DFT results

Formula; System; Method; Remark; Result
H at the Σ5 symmetric tilt GB in bcc Mo with boundary plane (310) and tilt axis [001]; interstitial, 1.27 solute atoms per nm²; r²SCAN + Landauer transport; this method missed its lab check on pure metals' clean boundaries; "specific resistance added to the clean boundary's 0.027 fΩ m²; specific resistance 0.693 fΩ m²; mean electron reflection probability 46.0 %; Landauer conductance per area 0.6630 ×10¹⁵ S/m²"
O atom in an interstitial site of the asymmetric 22° (10 9̄ 1̄ 7)/(5 1̄1 6 7) GB in hcp Ru; site ranked 129 of 136 from the most stable by a learned potential, 0.84 solute atoms per nm²; r²SCAN + Landauer transport; "this method missed its lab check on pure metals' clean boundaries; the solute changed the boundary's structure"; "specific resistance added to the clean boundary's 0.061 fΩ m²; specific resistance 0.723 fΩ m²; mean electron reflection probability (incident from the (10 -9 -1 7) grain) 52.9 %; mean electron reflection probability (incident from the (5 -11 6 7) grain) 54.0 %; Landauer conductance per area 0.7396 ×10¹⁵ S/m²"
Ti at the Σ11 STGB (boundary plane (113), tilt axis [11̄0]) in fcc Cu; substituting for Cu, 4.72 solute atoms per nm²; LAK + Landauer transport; "the same calculation in r2SCAN missed its lab check on pure metals' clean boundaries; may not be converged"; "specific resistance added to the clean boundary's 0.695 fΩ m²; specific resistance 0.762 fΩ m²; mean electron reflection probability 46.3 %; Landauer conductance per area 0.6077 ×10¹⁵ S/m²"